## Li2La6Y2Si6O24(O2) in #2
derived from HSE06, and from the study of self-trapping (r2SCAN, with the carrier's self-interaction removed) results
theoretical band gap Eg less the depth of the STH state: 2.29 eV

## KAg(CN)2 in P-31c
derived from HSE06, and from the study of self-trapping (r2SCAN, with the carrier's self-interaction removed) results
theoretical band gap Eg less the depth of the STH state: 3.28 eV

## Li5Ag3Be4F16·4H2O in #1
derived from HSE06, and from the study of self-trapping (r2SCAN, with the carrier's self-interaction removed) results
theoretical band gap Eg less the depth of the STH state: 0.68 eV

## Li3Cu(SO4)2·2H2O in #1
derived from HSE06, and from the study of self-trapping (r2SCAN, with the carrier's self-interaction removed) results
theoretical band gap Eg less the depth of the STH state: 1.05 eV

## lithium cyanamide in #139
derived from HSE06, and from the study of self-trapping (r2SCAN, with the carrier's self-interaction removed) results
theoretical band gap Eg less the depth of the STH state: 3.77 eV

## ZrTe3O8 in #206
derived from HSE06, and from the study of self-trapping (r2SCAN, with the carrier's self-interaction removed) results
theoretical band gap Eg less the depth of the STH state: 2.93 eV

## KSnCl3 in P212121
derived from HSE06, and from the study of self-trapping (r2SCAN+rVV10, with the carrier's self-interaction removed) results
theoretical band gap Eg less the depth of the STH state: 1.91 eV

## ordered inverse spinel magnesium orthostannate in #91
derived from HSE06, and from the study of self-trapping (r2SCAN+rVV10, with the carrier's self-interaction removed) results
theoretical band gap Eg less the depth of the STH state: 2.81 eV